Computed values

We ran HSE06 on r²SCAN geometries on cadmium telluride (F-43m) (under equibiaxial tensile strain in the (100) plane, relaxed along the normal) (remark: not checked against measurements; a rough estimate, from a coarse k-mesh; in r2SCAN an instability sets in before the peak) and found that its ideal biaxial strength (estimated at r2SCAN's peak strain) is 9.25 GPa.